Computed values

| Formula | Space group | Theory | Result |
|---|---|---|---|
| LaPtIn | Pnma | r2SCAN | average volume per atom 23.9 Å3/atom |
| Cl1 H1 S1 Tl2 | P2_1/m, no. 11 | r2SCAN+rVV10 | density of states effective mass for electrons 0.80 m_e; conduction-band effective DOS at room temperature 1.8e+19 cm^-3; energy of the next conduction band above the lowest one 0.20 eV; mh* 0.53 m_e; mdh* 1.0 m_e; valence-band effective DOS at room temperature 2.7e+19 cm^-3 |
| Al1 B8 Nb1 Ta2 | P6/mmm, no. 191 | r2SCAN | plasma energy 6.01 eV; square root of the mean-square Fermi velocity 7.28 ×10⁵ m/s; figure of merit ρ0λ 10.5 ×10⁻¹⁶ Ω m²; ωp,min 5.01 eV; maximum plasma frequency 6.44 eV; product of bulk resistivity and mean free path (ρ0λ) along the optimal axis 8.87 ×10⁻¹⁶ Ω m² |
| MgPd5Al | P4/mmm | r2SCAN | interband contribution to ε2 at 3 eV 11; interband contribution to ε2 at 5 eV 4.6 |
| ordered RbK0.5Li0.5Te | Ibam, no. 72 | r2SCAN+rVV10 shifted to the HSE06 gap | refractive index along the a axis at 589 nm 2.17; refractive index n along [010] at λ = 589 nm 2.15; refractive index nc at 589 nm 2.13 |
| C1 Se1 Ti1 Zr1 | P-3m1, no. 164 | r2SCAN | reflectivity (450 nm) 33 %; reflectivity (550 nm) 41 %; reflectivity (633 nm) 48 %; reflectivity (650 nm) 48 % |
| Ag1 Ga4 In1 | C2/m, no. 12 | r2SCAN | hyperbolic bandwidth 0.00 eV; avg. Im ε_inter for λ from 800 to 2500 nm 102 |
| TiSn6F16 | C2/c | r2SCAN+rVV10 | C46 -0.9 GPa |